Task: estimate the LAK on r2SCAN geometries result for an O atom (bonded to 1 In and 2 Ga; 2.80 Å from the defect) at an O vacancy (charge 0; the missing O was bonded to 1 In and 2 Ga; nearest metals Ga at 1.5 Å, Ga at 1.5 Å, In at 2.3 Å, Ga at 2.7 Å and Ga at 3.5 Å) in amorphous oxide with a metal composition of In:Ga:Zn = 2:3:1 (remark: such values missed their lab check; a learned potential made the glass).
Answer: quadrupole coupling C_Q of ¹⁷O 4.51 MHz

Task: estimate the DFT (LDA) result for anatase TiO<sub>2</sub>:Er,Ta (1 Er and 1 Ta at Ti sites, 8-formula-unit cell) (lowest arrangement found, stress-free, space group P1, the ideal anatase cell's axes a ≤ b) (remark: the same calculation in PBEsol on the r2SCAN+rVV10 structure missed its lab check).
Answer: optical permittivity along a 6.24, optical permittivity along b 6.11 and optical permittivity along c 5.51

Q: What does DFT-r2SCAN give for an O atom (bonded to 4 Zn; 3.27 Å from the defect) (the higher in shift of 2 such) at an O vacancy (charge +2; the missing O was bonded to 4 Zn; nearest metals Zn at 1.9 Å, Zn at 2.3 Å, Zn at 2.3 Å, Zn at 2.6 Å and Zn at 3.1 Å) in amorphous In-Zn oxide (In:Zn = 1:5) (remark: not checked against measurements; a learned potential made the glass; without the cell's charged background, about 0.2 eV higher per unit of positive charge; with the core hole its sign may differ)?
A: The initial-state O 1s binding-energy shift (relative to its element's mean in the defect-free film) is 0.03 eV and the initial-state O 1s binding-energy shift (relative to the same atom without the defect) is -0.05 eV.

Task: estimate the r2SCAN-D4//rev-vdW-DF2 result for solid Cu(C13H25N2)(C8H18Si2) (C13H25N2 has SMILES CC(=CC(C)=NCC(C)C)[N-]CC(C)C, C8H18Si2 has SMILES C[Si](C)(C)C#C[Si](C)(C)C) (molecular crystal, space group P-1, 2 formula units per primitive cell) (remark: the same calculation in rev-vdW-DF2 missed its lab check on differences between like compounds; melting and decomposition are ignored; this method overstates metal-organics' vapor pressures, on average over tenfold; a very soft mode may overstate the entropy and pressure).
Answer: log10 of the vapor pressure in Pa (25 °C) -2.6, log10 of the vapor pressure in Pa (100 °C) 1.8, log10 of the vapor pressure in Pa (150 °C) 3.8, log10 of the vapor pressure in Pa (200 °C) 5.4 and sublimation temperature at a vapor pressure of 1 Torr 380 K

Task: estimate the DFT-r2SCAN result for an O atom (bonded to 3 Ga; 1.76 Å from the defect) at interstitial H (charge -1; as a hydroxyl; nearest metals Ga at 2.5 Å, In at 2.6 Å, Ga at 2.7 Å, In at 2.7 Å and In at 3.5 Å) in amorphous InGaO_x (In/Ga = 1/2) (remark: not checked against measurements; a learned potential made the glass; metals trap two of the electrons, and in HSE06 such forms are almost never as stable as charge +1; includes a lasting rearrangement of the glass; without the cell's charged background, about 0.2 eV higher per unit of positive charge; with the core hole its sign may differ).
Answer: initial-state O 1s binding-energy shift (relative to its element's mean in the defect-free film) -0.17 eV and initial-state O 1s binding-energy shift (relative to the same atom without the defect) -0.02 eV

Q: What does PBEsol on HSE06 geometries give for Ti<sub>Si</sub> in diamond cubic silicon (No. 227) (charge -1, spin 1/2, about D2d symmetry) (remark: sensitive to the k-mesh)?
A: The net spin on all the Si atoms is 0.58 electrons and the net spin on all the Ti atoms is 0.42 electrons.

Task: estimate the TASK result for half-Heusler MgPtSb (remark: not checked against measurements).
Answer: Fermi surface area summed over both spins 26.4 Å⁻², mean Fermi velocity 9.80 ×10⁵ m/s and density of states at the Fermi level 0.378 states/(eV atom)

Q: What does r2SCAN+rVV10 give for the reaction O-H* + GaEt3 → O-GaEt2* + C2H6 (first ligand exchange) on m-HfO<sub>2</sub>(-111) surface with mixed hydroxylation, 2.3 bridging and 2.3 terminal OH per nm² (1.31 nm² cell) (remark: other bonds change too)?
A: The zero-point correction to the activation barrier (from the adsorbed state) is -0.10 eV, the zero-point correction to the transition-state energy (relative to the separated reactants) is -0.10 eV and the zero-point correction to the reaction energy (from the separated reactants to the separated products) is 0.05 eV.

Task: estimate the DFT-HSE06 result for the F<sub>i</sub>–F<sub>i</sub> pair in bixbyite indium oxide (charge -1, spin 1/2, about C1 symmetry, nucleus: F with 2 In at 2.12 to 2.16 Å and 1 O at 2.31 Å, part of the defect, 2.31 Å from the atom with the most spin).
Answer: net spin on the atom (in its Voronoi cell) 0.056 electrons, net s spin on the atom (in its PAW sphere) 0.001 electrons and net p spin on the atom (in its PAW sphere) 0.054 electrons

Q: What does ωB97M-V//ωB97X-D3(BJ) give for gaseous MnOCl⁺ (sextet, rearranged, cation of: chlorooxomanganese) (remark: the quartet is spin-contaminated, so the true gap may differ much; a ground state's spin is unsure)?
A: The electronic energy of the quartet relative to the sextet is 0.32 eV.

Q: What does optB86b-vdW give for monolayer SnSe<sub>2</sub> supported by a polar CuInP<sub>2</sub>Se<sub>6</sub> monolayer (√3×√3 on 1×1 cells, rotated by 30°, the polar layer strained to fit, as the polar layer's dipole switches from away from SnSe2 to toward it) (remark: not checked against measurements)?
A: The change in energy is -0.88 meV/Å², the change in the electrostatic potential step (vacuum above minus below) is 0.543 V, the change in the conduction band offset (SnSe2's edge minus the polar layer's) is -0.215 eV and the change in the mean electrostatic potential at SnSe2's atoms relative to the polar layer's is 0.245 V.

Task: estimate the PBEsol ΔSCF on r2SCAN+rVV10 geometries result for an N atom (bonded to 2 H and N, and to Si of the surface) of intact adsorbed N2H4 on dehydrated a-SiO<sub>2</sub> surface carrying free OH groups (1.4 per nm²) alongside strained, exposed Si atoms (coverage 0.69 per nm²) (remark: not checked against measurements; one small patch, and a learned potential made the glass; the surface is metastable, as it has a lower form).
Answer: core-level N 1s binding-energy shift (relative to N bonded to 2 H and N in gaseous N2H4) 2.41 eV

Q: What does transition-state theory on rev-vdW-DF2//r2SCAN+rVV10 give for bis(acetylacetonato)dioxomolybdenum adsorbed on amorphous Ta<sub>2</sub>O<sub>5</sub> film surface with an areal OH density of 4.7/nm² (1.27 nm² cell) (remark: not checked against measurements; one patch of a glass that a learned potential made; the slab has a lower form)?
A: The Arrhenius activation energy of molecular desorption (250 °C) is 1.56 eV, the log10 of the rate constant of molecular desorption in s⁻¹ (150 °C) is 3.1, the log10 of the rate constant of molecular desorption in s⁻¹ (250 °C) is 6.7, the log10 of the rate constant of molecular desorption in s⁻¹ (350 °C) is 9.0 and the log10 of the rate constant of molecular desorption in s⁻¹ (450 °C) is 10.8.

Task: estimate the r2SCAN-D4/SMD//B3LYP-D4 result for the breaking of the Si-Sn bond in a cluster model of SiGeSn, SiH<sub>2</sub>(OH)-SnH<sub>3</sub>, on reaction with HF<sub>2</sub>⁻ in the aqueous phase (3 further explicit waters, etchant at 1 mol/L, direct path with no adduct) (remark: this method missed its lab check; the change with temperature is unreliable).
Answer: log10 of the Eyring rate per bond in s⁻¹ (80 °C, 1 mol/L of etchant) 4.5

Q: What does r2SCAN+rVV10 give for the reaction N-H* + AlEt3 → N-AlEt2* + C2H6 (AlEt3 = triethylaluminium) on NH<sub>2</sub>/NH-terminated amorphous Si<sub>3</sub>N<sub>4</sub> (4.3 NH<sub>2</sub>/nm², 4.3 NH/nm²) (1.16 nm² cell) (remark: one patch of a glass that a learned potential made; the slab has a lower form)?
A: The H-C distance at the transition state (a bond that the reaction forms) is 1.46 Å, the Al-N distance at the transition state (a bond that the reaction forms) is 1.86 Å, the N-H distance at the transition state (a bond that the reaction breaks) is 1.27 Å, the Al-C distance at the transition state (a bond that the reaction breaks) is 2.19 Å, the lower bound on the transition state's imaginary frequency is 1019 cm-1 and the zero-point correction to the transition-state energy (relative to the separated reactants) is -0.01 eV.

Task: estimate the DFT-r2SCAN result for polar orthorhombic (Pca21) HfO2 with Y on 12.5% of the cation sites, Si on 6.25% of the cation sites and compensating vacancies on 3.12% of the O sites (stress-free, one quasi-random Hf26Y4Si2O62 cell, single domain, axis 1 the long one and 3 along the polarization as counted from fluorite) (remark: not checked against measurements; the polar phase is strongly distorted).
Answer: piezoelectric constant e31 -2.96 C/m², piezoelectric constant e32 -2.56 C/m², piezoelectric constant e15 -0.05 C/m² and piezoelectric constant e24 0.73 C/m²

Q: What does ωB97M-V//ωB97X-D3(BJ) give for the gas-phase dissociation AuMe(CO)⁺ → AuMe⁺ + CO (remark: not checked against measurements)?
A: The dissociation energy at 0 K is 1.49 eV.

Task: estimate the ωB97M(2)//PBE0-D3(BJ) result for the gas-phase reaction InFCl2 → InFCl + Cl (remark: not checked against measurements).
Answer: bond dissociation enthalpy at 298 K 356.1 kJ/mol

Q: What does optB88-vdW//rev-vdW-DF2 give for the step in which adsorbed Ta(CH<sub>3</sub>)<sub>3</sub>Cl and adsorbed AlH<sub>3</sub>Cl react to give adsorbed TaH(CH<sub>3</sub>)<sub>3</sub>Cl and adsorbed AlH<sub>2</sub>Cl on Al-terminated Al<sub>3</sub>Ta(110) (remark: this method puts whole depositions too far uphill)?
A: The reaction energy (each species adsorbed separately) is -0.12 eV.

Task: estimate the RPBE//rev-vdW-DF2 result for the elementary step CH<sub>3</sub>CH(CH<sub>3</sub>)CH<sub>3</sub>* + * → CH<sub>3</sub>C(CH<sub>3</sub>)CH<sub>3</sub>* + H* on Ru(10-11) (remark: the reactant is unbound in this method, so this means little).
Answer: activation barrier from the adsorbed reactant 1.02 eV

Q: What does PBEsol ΔSCF on r2SCAN geometries give for Al<sub>Zr</sub> in monoclinic zirconia (charge -1, atom: O with 1 Al at 2.04 Å and 3 Zr at 2.14 to 2.29 Å, 2.0 Å from the defect) (remark: such values missed their lab check)?
A: The core-level O 1s binding-energy shift (relative to the same site in the perfect crystal) is -0.42 eV and the core-level O 1s binding-energy shift (relative to the mean over O's sites in the perfect crystal) is -0.20 eV.

Q: What does transition-state theory on optB88-vdW//r2SCAN+rVV10 give for bis(cyclopentadienyl)dimethylhafnium adsorbed on bare C54-TiSi2(001) (1.57 nm² cell) (remark: not checked against measurements; a lower, reacted state exists; the slab has a lower form)?
A: The Arrhenius activation energy of molecular desorption (250 °C) is 1.35 eV, the log10 of the rate constant of molecular desorption in s⁻¹ (150 °C) is 1.7, the log10 of the rate constant of molecular desorption in s⁻¹ (250 °C) is 4.8, the log10 of the rate constant of molecular desorption in s⁻¹ (350 °C) is 6.9 and the log10 of the rate constant of molecular desorption in s⁻¹ (450 °C) is 8.4.

Task: estimate the r2SCAN-D4//ωB97X-D3(BJ) result for the gas-phase dissociative electron attachment e⁻ + Rh(CO)(PH3) → Rh(CO)⁻ + PH3 (remark: not checked against measurements).
Answer: thermochemical threshold energy at 0 K 0.10 eV

Q: What does r2SCAN-D4//ωB97X-D3(BJ) give for the gas-phase dissociative electron attachment e⁻ + SiH3(SMe) → SiH3 + SMe⁻ (remark: not checked against measurements)?
A: The thermochemical threshold energy at 0 K is 1.68 eV.

Task: estimate the r2SCAN-D4//ωB97X-D3(BJ) result for the product complex (PC) of Al(CH<sub>3</sub>)<sub>3</sub>(g) + SiF(OSiH<sub>3</sub>)<sub>3</sub>(g) → Al(CH<sub>3</sub>)<sub>2</sub>F(g) + Si(CH<sub>3</sub>)(OSiH<sub>3</sub>)<sub>3</sub>(g) (singlet; second reactant: a molecular model of a fluoride; surface modeled: silica) (remark: not checked against measurements).
Answer: enthalpy at 298 K relative to the separated reactants -144.7 kJ/mol

Task: estimate the HSE06 on r2SCAN geometries result for an O atom (bonded to 3 Ga; 3.51 Å from the defect) at interstitial H (charge -1; as a hydroxyl; nearest metals Ga at 2.4 Å, Zn at 2.4 Å, Ga at 2.7 Å, Ga at 2.8 Å and Ga at 2.8 Å) in amorphous GaZnO_x (Ga/Zn = 1/1) (remark: such values missed their lab check; a learned potential made the glass; metals trap two of the electrons, and in HSE06 such forms are almost never as stable as charge +1; includes a lasting rearrangement of the glass).
Answer: quadrupole coupling C_Q of ¹⁷O 6.14 MHz

Q: What does DFT-PBEsol give for tetragonal P42/nmc Hf<sub>0.5</sub>Zr<sub>0.5</sub>O<sub>2</sub> with Y substituting 6.25% of the cation sites and charge-compensating vacancies on 1.56% of the O sites (clamped to the polar phase's (111) plane at 0% biaxial strain, in its own lowest orientation, one quasi-random Hf15Zr15Y2O63 cell) (remark: not checked against measurements)?
A: The mean optical permittivity is 5.30.

Task: estimate the B2GP-PLYP-D3(BJ)//ωB97X-D3(BJ) result for the gas-phase dissociative ionization e⁻ + Rh(hfac)(CO) → Rh(hfac)⁺ + CO + 2 e⁻ (hfac: hexafluoroacetylacetonato) (remark: not checked against measurements).
Answer: thermochemical threshold energy at 0 K 10.43 eV

Q: What does LAK on r2SCAN geometries give for a Zn atom (bonded to 5 O; to 4 O without the defect; 2.33 Å from the defect) at interstitial H (charge -1; as a hydroxyl; nearest metals Zn at 2.3 Å, In at 2.6 Å, Zn at 2.9 Å, In at 2.9 Å and Ga at 2.9 Å) in amorphous InGaZnO4 of low density (5.53 g/cm³) (remark: such values missed their lab check; a learned potential made the glass; metals trap two of the electrons, and in HSE06 such forms are almost never as stable as charge +1)?
A: The quadrupole coupling C_Q of ⁶⁷Zn is -15.4 MHz.

Q: What does LAK on r2SCAN geometries give for hexagonal ZnO (P63mc) with Ti substituting for 2.78% of the Zn atoms (1.2×10²¹ cm⁻³) (periodic array of neutral dopants, at the undoped r2SCAN lattice, no spin-orbit coupling) (remark: the same calculation in HSE06 missed its lab check)?
A: The calculated change in the band gap (undoped host with as many electrons in jellium) is -0.022 eV, the rise of the absorption edge (undoped host with as many electrons in jellium) is 1.842 eV, the optical effective mass (undoped host with as many electrons in jellium) is 0.561 m_e and the unscreened plasma energy (undoped host with as many electrons in jellium) is 2.41 eV.

Task: estimate the ωB97X-D3(BJ) result for gaseous WO2(OMe)⁻ (singlet, anion of: methoxodioxotungsten).
Answer: zero-point energy 1.280 eV, lowest harmonic wavenumber 79 cm-1 and highest harmonic wavenumber 3066 cm-1

Q: What does PBEsol + Boltzmann transport with a constant mean free path give for ZrPtAl (No. 190) (r2SCAN structure) (remark: the same calculation in r2SCAN missed its lab check; so anisotropic that a polycrystal's value can lie far from the mean)?
A: The apparent carrier density from the size of the mean Hall coefficient at 295 K is 1.20 ×10²² cm⁻³ and the Hall mobility at 295 K per nm of mean free path is 2.28 cm²/(V s).